Calculated properties

Compound & Symmetry & Functional & Result \\
\hline
YPSe4 & P-1 & r²SCAN+rVV10 & average electron effective mass 0.80 m_0 \\
ordered In$_{3.5}$Ga$_{1.5}$Sn & P2/m, No. 10 & DFT (r2SCAN) & Fermi-level density of states 0.42 per eV per atom \\